Computed values

* p(2×2) asymmetric-dimer reconstruction of clean Si(100), surface Si atom (bonded to 3 Si, and to O of the adsorbate; 0.7 Å below the adsorbate-free surface's top heavy atom) beside intact adsorbed SOCl2, at a coverage of 0.85/nm²: r2SCAN+rVV10 (remark: at best metastable, as a reacted form is lower; a bond of the surface opens) shortest Si–Si bond 2.29 Å, longest Si–Si bond 2.42 Å, Si–O bond length to the adsorbate 1.75 Å
* RuAl in Pm-3m, step along [010] on the Al-ended (100) surface, unreconstructed, one layer high, from the vicinal (401) surface with terraces 11.9 Å wide, second lowest-energy edge termination in PBEsol at midway chemical potentials, whose least coordinated atom is Al with 8 neighbours, with 0.5 fewer Al atoms per period than the crystal and its terraces would have: LDA on rescaled PBEsol geometries (remark: such dipoles came out smaller than the few measured ones) step dipole moment per repeat unit (positive when it reduces the work function) -0.640 D
* sliding parallel H-MoTe₂ bilayer (initial stacking AbA BcB, final stacking AbA CaC), out-of-plane pressure of 1 GPa, stacking labeled bottom to top, anions in uppercase: optB86b-vdW (remark: not checked against measurements; sensitive to the choice of valence shells) energy barrier for interlayer sliding 31.95 meV per unit cell, E_barrier/A for interlayer sliding 2.981 meV/Å², max. interlayer shear stress 742 MPa
* amorphous Ta2O5 with 4.7 OH per nm², carrying the product of O-H* + Ru(dmbd)(CO)3 → O-Ru(CO)3(dmbd·H)*, reaction Ru(CO)3(dmbd·H)* + H2 → RuH(CO)3* + dmbd·H2, lateral cell area: 1.27 nm²: ωB97M-V//r2SCAN+rVV10 (remark: not checked against measurements; one patch of a glass that a learned potential made; the precursor's own reaction is doubtful; the slab has a lower form) reaction energy with the products still adsorbed, referenced to the separated reactants -0.27 eV, ΔE_r for non-interacting reactants going to non-interacting products 0.75 eV, ΔE_rxn (separated reactants → separated products, surface annealed) 0.47 eV, product desorption energy 1.02 eV
* a shorted capacitor of wurtzite GaN (0001) between Ti-ended TiB2(0001) electrodes, 8 cation planes thick, AlB2-type TiB2 strained to fit the film, abrupt single-domain model, at the interface that the polarization points toward: r2SCAN+rVV10 (remark: not checked against measurements; the electrode is strained by up to 5.2%; the film reconstructed here) surface density of contacts between the film's N and the electrode's Ti 34.2 per nm², minimum N(film)–Ti(electrode) interatomic distance d_min 2.30 Å, interatomic distance averaged over N(film)···Ti(electrode) contacts 2.31 Å, surface density of contacts between the film's Ga and the electrode's Ti 34.2 per nm², minimum Ga(film)–Ti(electrode) interatomic distance d_min 3.00 Å, interatomic distance averaged over Ga(film)···Ti(electrode) contacts 3.01 Å
* wurtzite GaN doped with 16.7% Lu on the cation sites, (0001) growth plane, 0% biaxial strain, one quasi-random Ga₄₀Lu₈N₄₈ simulation cell, free of domain walls: LDA (remark: the same calculation in r2SCAN+rVV10 missed its lab check) piezoelectric charge constant d33,f of a clamped film, perpendicular to the film plane 4.29 pm/V
* TiH(NH₂)Cl(a) → Ti(NH₂)Cl(a) + H(a) on TiN(100)-N/Ti: RPBE//rev-vdW-DF2 E_TS − E_IS, with the adsorbed reactant as initial state 1.26 eV
* CaAg2 in Imma, r2SCAN structure, axes a < b < c: LAK + Boltzmann transport with a constant mean free path (remark: not checked against measurements) orbital MR (B ⊥ I, Bλ = 100 T nm, three-axis average) 2.6 %, orbital MR (B ⊥ I, Bλ = 1000 T nm, three-axis average) 51 %, orbital LMR at B × MFP = 100 T nm (mean of three axes) 1.6 %, orbital LMR at B × MFP = 1000 T nm (mean of three axes) 23 %
* pristine Ru(0001), reaction Ru(dmbd)(CO)3 → Ru(dmbd)(CO)2* + CO* (Ru(dmbd)(CO)3 = tricarbonyl(2,3-dimethylbutadiene)ruthenium) at a full inhibitor layer of aniline (bound by aniline → C6H6N* + ½ H2; 1.9 per nm²), lateral cell area: 1.57 nm²: optB88-vdW//r2SCAN+rVV10 (remark: not checked against measurements; the top may be a constrained point on the way into the layer) ΔE‡ relative to the separated reactants -0.53 eV
* amorphous InGaZnO4, Zn atom (neighbours O at 2.09, 2.11, 2.11 and 2.28 Å; H at 1.61 Å; nearest metal Zn at 2.75 Å; 1.61 Å from the defect) at interstitial H (charge -1; as H on metal; nearest metals Zn at 1.6 Å, Zn at 1.8 Å, In at 2.7 Å, In at 2.7 Å and Zn at 3.2 Å): r2SCAN ΔSCF (remark: not checked against measurements; a learned potential made the glass; usually not the lowest form at this charge; includes a lasting rearrangement of the glass; without the cell's charged background, about 0.2 eV higher per unit of positive charge) ΔE_B(Zn 2p) with respect to the pristine-film Zn average 0.13 eV
* β-Si3N4(0001) with 6.0 NH2 and 6.0 NH per nm², band of the antisymmetric N-H stretch of hydrogen-bonded NH2 bonded to Hf and Si (one mode per cell) at the reacting site after the step N-H* + Hf(OMe)4 → N-Hf(OMe)3* + MeOH, 1.5 nm² cell: PBEsol (remark: such values missed their lab check in r2SCAN+rVV10; the product may have lower forms) harmonic normal-mode frequency 3368 cm-1
* hydroxylated monoclinic HfO₂(1̄11) surface (2.3 terminal OH/nm², 2.3 bridging OH/nm²), surface Hf atom (bonded to 6 O, and to O of the adsorbate; 1.6 Å below the adsorbate-free surface's top heavy atom; one of 2 alike) beside the adsorbed product of the step O-H* + MoO2Cl2 → O-MoO2Cl* + HCl, at a coverage of 0.76/nm²: r2SCAN ΔSCF on r2SCAN+rVV10 geometries (remark: its lab check passed, but had no case like this; the product may have lower forms; less sure for a transition metal in a compound) XPS chemical shift of Hf 4f7/2 from the substrate component 0.16 eV, Hf 4f7/2 CLS in the initial-state approximation, relative to the substrate peak 0.06 eV, final-state (screening) contribution to the Hf 4f7/2 binding energy shift from the substrate line 0.10 eV